Calculations on chalcopyrite-type CuPN2 with an optimally tuned hybrid (PBE-based, with a spin-orbit correction) yield an offset of the lowest direct gap above the band gap, calculated with the optimally tuned hybrid of 0.33 eV.

Calculations on HfYAs2 (space group R-3m) with r²SCAN yield a formation energy from the elements of -1.47 eV per atom.

With r²SCAN, we obtain for Be2SeS (space group P-4m2) an ε∞ (r2SCAN) of 5.27.

With HSE, we obtain for Zn2SrO3 (space group Immm) a calculated electronic band gap of 2.97 eV.

With r²SCAN+rVV10, we obtain for MnTi4S8 (space group P-3m1) (remark: the magnetic order is undecided) a largest atomic magnetic moment of 3.99 Bohr magnetons, a saturation magnetization of 0.15 T, an absolute spin polarisation at the Fermi level of 62 % and an energy by which FM order is favored over the best competing order of 0.0 meV per magnetic atom.

With r²SCAN, we obtain for Ta4CN (space group C2/m) a theoretical density of 15.29 g/cm3, an energy above the convex hull of competing phases of 47 meV/atom, a cohesive energy of 8.20 eV per atom and a density of states at the Fermi level of 0.38 per eV per atom.

With the study of adsorption in BEEF-vdW (on RPBE's structures), we obtain for Ti2CSb (0001) (space group P6_3/mmc) a Bayesian error estimate σ for the adsorption energy of hydrogen (BEEF-vdW) of 0.13 eV, a Bayesian error estimate for the OH adsorption energy (BEEF-vdW) of 0.35 eV and a BEEF-vdW ensemble uncertainty in the adsorption energy difference between H and OH of 0.25 eV.

Calculations on Cu2BaSb2 (space group I4/mmm) with r²SCAN yield a net magnetization of 0.00 μB/atom.